Simulation summary

crystal & symmetry & case & functional & remark & result \\
\hline
Hf2SnS3Se3 & P3m1 & - & r2SCAN+D3(BJ) & - & length of lattice vector a 3.702 Å; c 18.18 Å \\
YbCr2Si2 & I4/mmm & - & PBEsol & doubtful & length of lattice vector a 3.715 Å \\
Be2SnSiAs4 & I-4 & Ga substituting for Be (site 2 of 2), 1 in 10 & r²SCAN & - & length of lattice vector a 5.504 Å; c 11.00 Å; avg. dopant–NN distance (4 neighbors) 2.458 Å; per-atom volume change ΔV/V_0 1.298 % \\
Hf2Sn2S5Se3 & Pm & - & r2SCAN+D3(BJ) & - & length of lattice vector a 6.394 Å; b-axis lattice constant 3.696 Å; c 12.24 Å \\
YSc3Cu4 & P4/mmm & - & r²SCAN & - & length of lattice vector a 4.658 Å; c 6.601 Å \\
InAl4P4As & Imm2 & - & r²SCAN & - & length of lattice vector a 3.952 Å; b-axis lattice constant 3.962 Å; c 28.04 Å \\
Cd2Zn5Te7 & R3m & - & r²SCAN & - & length of lattice vector a 4.403 Å; c 76.03 Å \\
Li2SeI6 & R-3 & - & HSE06+D3 & - & length of lattice vector a 7.149 Å; c 20.54 Å; density ρ 4.683 g cm⁻³; average distance from each atom to its closest neighbor 2.824 Å; average layer spacing d_avg 6.845 Å \\
EuAu5 & P6/mmm & Lu-for-Eu substitution (Lu(Eu)), 1 in every 6 substituted & PBEsol & - & length of lattice vector a 5.499 Å; c 4.637 Å; avg. dopant–NN distance (18 neighbors) 3.479 Å; per-atom volume change ΔV/V_0 -0.550 % \\
In7PAs4Sb2 & R3m & - & r²SCAN & - & length of lattice vector a 4.389 Å; c 75.40 Å \\
Cs2PdS2 & Cmc21 & - & HSE06 & - & length of lattice vector a 3.711 Å; b-axis lattice constant 12.71 Å; c 12.85 Å \\
Au2Ag2SnBi & I4mm & - & r²SCAN & - & length of lattice vector a 4.182 Å; c 14.59 Å \\
ScCoFeSi2 & I-4m2 & Mn-for-Fe substitution (Mn(Fe)), 1 in every 5 substituted & r²SCAN & - & length of lattice vector a 3.804 Å; c 9.472 Å; avg. dopant–NN distance (4 neighbors) 2.337 Å; per-atom volume change ΔV/V_0 1.146 % \\
tantalum disilicide & P3212 & Sn-for-Ta substitution (Sn(Ta)), 1 in every 9 substituted & r²SCAN & - & length of lattice vector a 4.788 Å; c 6.673 Å; avg. dopant–NN distance (10 neighbors) 2.829 Å; per-atom volume change ΔV/V_0 2.491 % \\
V7Cr & I4/mmm & Ni-for-Cr substitution (Ni(Cr)), 1 in every 4 substituted & r²SCAN & - & length of lattice vector a 4.184 Å; c 11.83 Å; avg. dopant–NN distance (8 neighbors) 2.582 Å; per-atom volume change ΔV/V_0 -0.365 % \\
LaMoO4 & C2/c & Cl substituting for O (4-fold site), 1 in 16 & r²SCAN & - & length of lattice vector a 7.224 Å; b-axis lattice constant 11.75 Å; c 5.182 Å; mean dopant–nearest-neighbour distance 2.434 Å; per-atom volume change ΔV/V_0 5.213 % \\